Calculations on Rb₂TeO₄ (No. 139) with SCAN+rVV10 yield a hole effective mass (harmonic mean over directions) of 2.324 m₀. Calculations on CsKSn₂O₃ (No. 5) with r²SCAN+rVV10 yield a hole effective mass (harmonic mean over directions) of 0.309 m₀. With HLE16, we obtain for InGaV₂O₈ (No. 12) a hole effective mass (harmonic mean over directions) of 2.452 m₀. With AM05, we obtain for Ca₂ScTaO₆ (No. 87) (remark: doubtful) a hole effective mass (harmonic mean over directions) of 0.792 m₀. Calculations on SnGe2Te6 (C2/c) with DFT (r2SCAN) yield a hole effective mass (harmonic mean over directions) of 0.358 m₀. With DFT (r2SCAN), we obtain for CuHg2ScTe4 (Cm) (remark: doubtful) a hole effective mass (harmonic mean over directions) of 0.665 m₀. With DFT (r2SCAN), we obtain for RbBa₂SbO (No. 123) a hole effective mass (harmonic mean over directions) of 0.269 m₀. With DFT (PBEsol), we obtain for Pb2SnF8 (C2/m) (remark: doubtful) a hole effective mass (harmonic mean over directions) of 2.045 m₀. Calculations on Hf₂TiSnC₄ (No. 156) with DFT (PBEsol) yield a hole effective mass (harmonic mean over directions) of 1.599 m₀, a GH of 47.79 GPa, an aggregate Young's modulus Y (VRH) of 129.7 GPa, a C11 of 235.2 GPa and a C12 of 143.8 GPa. Calculations on hexagonal Li3P (P63/mmc) with vdW-DF-cx yield a hole effective mass (harmonic mean over directions) of 0.664 m₀. Calculations on MgZnCd₂Se₄ (No. 8) with DFT (r2SCAN) yield a hole effective mass (harmonic mean over directions) of 0.350 m₀ and a largest normal-mode wavenumber at the simulation cell's Brillouin-zone center of 290.5 cm-1. Calculations on Cs3RbMg4Bi4 (I4mm) with DFT (r2SCAN) yield a hole effective mass (harmonic mean over directions) of 0.445 m₀, a largest normal-mode wavenumber at the simulation cell's Brillouin-zone center of 241.6 cm-1 and a mixing enthalpy with respect to P4/nmm CsMgBi and P4/nmm RbMgBi of 1.933 meV atom⁻¹.